Calculated properties

Task: estimate the rev-vdW-DF2 result for SiH3 adsorbed on Mo(110) precovered with 1.7 (CH3)3CN per nm² (1.75 nm² cell) (remark: this method missed its lab check on clean surfaces; an adsorbed state may be short-lived; the clean surface's cell may differ in width).
Answer: change in adsorption energy from the clean surface (positive if weaker) -0.08 eV

Task: estimate the rev-vdW-DF2 result for RuCp2 adsorbed on Ru(0001) precovered with 7.5 NH per nm² (1.59 nm² cell) (remark: this method missed its lab check on clean surfaces; it binds differently on the clean surface).
Answer: change in adsorption energy from the clean surface (positive if weaker) 0.35 eV